Calculated properties

formula  space group  theory  theoretical band gap [eV]
Ac₃O₄(N₃)  No. 166  r²SCANh  4.1